Computed values

At the LDA (VWN) level, IrKS2 (R-3m) shows a me* of 0.37 m₀.

At the PBEsol level, K4Li2AlGaP4 (I222) (+0.75% biaxial strain in the (001) plane) (remark: doubtful) shows a hole eff. mass (directional harmonic avg.) of 1.580 m₀.

At the GFN1-xTB (tight binding) level, GeSi8C (R3m) (on the lattice of SnSi8C) (remark: doubtful: the gap is so narrow that the bands may be crossed or inverted) shows a theoretical Eg (direct) of 0.029 eV.

At the PET-OMat-S (machine-learned potential) level, Al6CoPtRu4 (P4/mmm) shows a frequency of the lowest Γ-point optical mode (negative values denote imaginary frequencies) of 61.48 cm-1.

According to rev-vdW-DF2, 4H-S2Sn (P63mc) (uniaxial strain ε = -1% along [11-20]) has a median optical excitation energy of 4.862 eV, a total energy per atom referenced to zero strain of 0.847 meV/atom and a uniaxial stress (tension positive) of -1.142 GPa.

At the PBEsol level, Mn3N (P-6m2) shows a theoretical band-gap energy of 0.00 eV.

At the r2SCAN level, a nanosheet of S2Ta (uniaxially strained in-plane by +1.2%, normal to a shortest lattice vector) shows a theoretical band-gap energy of 0.00 eV.

According to r2SCAN, CaO3Zr (Cmcm) has a hole eff. mass (directional harmonic avg.) of 1.045 m₀.